DFT results

Calculations on a Cl atom (bonded to Si, and to Ru of the surface) of intact adsorbed SiMe2Cl2 on Ru(0001), with a quarter layer of O in hcp hollows (2×2) (coverage 0.99 per nm²) with PBEsol ΔSCF on r²SCAN+rVV10 geometries (remark: not checked against measurements; at best metastable, as a reacted form is lower) yield a core-level Cl 2p3/2 binding-energy shift (relative to Cl bonded to Si in gaseous SiMe2Cl2, after adding the adsorbate-free surface's work function) of -0.89 eV.

With PBEsol on r²SCAN+rVV10 geometries, we obtain for rutile TiO2 with 1 Al for Ti and 1 F for O in 8 formula units (lowest arrangement found, (110) film at +2% biaxial strain, space group P1, the ideal rutile cell's axes a ≤ b) (remark: this method missed its lab check) an a-axis high-frequency permittivity ε_∞ of 6.22, a high-frequency dielectric constant along b of 6.22 and an ε^∞_cc of 7.18.

With PBEsol on HSE06 geometries, we obtain for In on Si's site next to Sn on Si's site in diamond cubic Si (Fd-3m) (charge 0, spin 1/2, about C3v symmetry, nucleus: Si with 4 Si at 2.35 to 2.36 Å, 3.76 Å from the atom with the most spin, mean of 3 alike) (remark: the isotropic part lacks core polarization) an isotropic hyperfine constant a(²⁹Si) of -8.29 MHz and a ²⁹Si anisotropic hyperfine parameter b (with A∥ = a + 2b) of -3.68 MHz.

With r²SCAN molecular dynamics, we obtain for one impact of a neutral 15 eV Ar atom on fluorinated m-HfO2(-111) (18.3 F/nm²) (incident along the normal, aimed at a point 0.1 Å from the highest Hf atom, on a line that passes 0.54 Å from F 1.8 Å above the top and 0.10 Å from Hf at the top, slab at 0 K) (remark: not checked against measurements; one trajectory, not a mean) a number of the slab's bonds left broken (between the atoms that remain, after relaxing) of 6 and a number of new bonds in the slab (between the atoms that remain, after relaxing) of 5.